Computed values

orthorhombic TaAl2 (space group Pnma)
functional: r2SCAN
density of states at the Fermi level: 0.42 per eV per atom

orthorhombic YI2F (space group Immm)
functional: r²SCAN+rVV10
average Y Bader charge: 2.15 e
average I Bader charge: -0.66 e
average F Bader charge: -0.82 e

tetragonal YSc2Ag3 (space group P4/mmm)
functional: r2SCAN
bulk modulus B_0: 83 GPa

orthorhombic CaCu2O3 (space group Pmmn)
functional: HSE06
calculated minimum direct band gap: 3.50 eV

triclinic C14H8CuN6O2 (space group P-1)
functional: r²SCAN+rVV10 shifted to the HSE06 gap
n_∞: 1.96
optical dielectric constant: 3.83
refractive index n (λ = 589 nm): 2.06
birefringence in the long-wavelength limit: 0.667
Δn(589 nm): 0.807
E_onset (direct absorption, α = 1/μm): 3.37 eV

MoMn4Ga (space group F-43m)
functional: r2SCAN
optical dielectric constant (real part, 633 nm): -2.8
imaginary part of the dielectric function at 633 nm: 37

monoclinic C7H7ClN2O3 (space group C2/c)
functional: r²SCAN+rVV10
average C Bader charge: 0.31 e
average H Bader charge: 0.34 e
average O Bader charge: -1.23 e
average N Bader charge: -0.05 e
average Cl Bader charge: -0.75 e

CsBiSe2 (space group R3m)
functional: r²SCAN+rVV10
m*_DOS (electrons): 0.26 m0
300 K effective density of conduction-band states N_C: 3.4e+18 per cm³
energy separation between the two lowest conduction bands: 1.39 eV
effective hole mass: 1.6 m0
effective hole mass for density of states calculations: 7.5 m0
valence band effective density of states N_v at 300 K: 5.1e+20 per cm³

Cu3Al2(SeO3)6 (space group P21/c)
functional: r2SCAN
energy above the convex hull: 0.0 meV per atom
cohesive energy per atom: 4.17 eV/atom
density: 4.51 g/cc

triclinic C22H28CoN2O10 (space group P-1)
functional: r²SCAN+rVV10
energy above the convex hull: 142 meV per atom
cohesive energy per atom: 4.84 eV/atom
density: 1.56 g/cc

KHSeO3 (space group P-1)
functional: HSE06
calculated minimum direct band gap: 5.97 eV
calculated E_g^SOC: 5.78 eV

Ti4Co7Ge6 (space group Im-3m)
functional: r2SCAN
interband ε_2 at 0.5 eV: 19
interband ε_2 at 0.75 eV: 27
interband ε_2 at 1 eV: 31
interband ε_2 at 1.25 eV: 42
interband ε_2 at 1.5 eV: 35
interband ε_2 at 2 eV: 26

Zn3GeF8 (space group Cm)
functional: r2SCAN
splitting of the top two valence bands: 0.55 eV

orthorhombic FrMgGaF6 (space group Imma)
functional: HSE06
calculated E_g: 8.00 eV

trigonal SrBiNbO6 (space group P-31c)
functional: r2SCAN
m_h* (ab plane): 7.4 m0
hole effective mass along c: 4.5 m0

Sc2Rh5B2P (space group P4/mbm)
functional: r2SCAN
lightness (L*): 76
a*: -1
b* value: 1
CIELAB chroma C*: 2

monoclinic PtSeS (space group C2/m)
functional: r²SCAN+rVV10
stiffness matrix element C11: 34.8 GPa
stiffness matrix element C12: 15.6 GPa
stiffness matrix element C13: 20.1 GPa
stiffness matrix element C22: 159 GPa
stiffness matrix element C23: 51.0 GPa
stiffness matrix element C33: 154 GPa

orthorhombic RbLi2P (space group Pmmn)
functional: r2SCAN
conduction-band effective mass along b: 0.27 m0
m_e*[001]: 0.28 m0
a-axis electron effective mass: 0.50 m0

monoclinic Cu2Au3Zn2 (space group C2/m)
functional: r2SCAN
stiffness matrix element C44: 21.2 GPa
stiffness matrix element C55: 43.8 GPa
stiffness matrix element C66: 48.8 GPa
stiffness matrix element C15: 8.4 GPa
stiffness matrix element C25: -7.6 GPa
stiffness matrix element C35: 1.8 GPa

monoclinic Ba2Lu(BO3)2Cl (space group P21/m)
functional: r2SCAN
formation energy per atom: -3.18 eV/atom

LiB2PO6 (space group C2/c)
functional: r²SCAN + SOC
spin-orbit-induced spin splitting in the valence band: 0.00 meV
valence-band linear Rashba/Dresselhaus spin-splitting coefficient: 0.00 eV Å
conduction-electron spin splitting: 0.00 meV
spin-splitting coefficient α_CB: 0.00 eV Å

BiCd2FeO6 (space group P21/c)
functional: r2SCAN
avg. spin mag. moment per Fe (own + induced): 4.87 μB

hexagonal Sc2Co3Ru (space group P63/mmc)
functional: r2SCAN
θ_CW: 1400 K

orthorhombic Ca2LaPd (space group Cmcm)
functional: r2SCAN
bulk modulus B_0: 27 GPa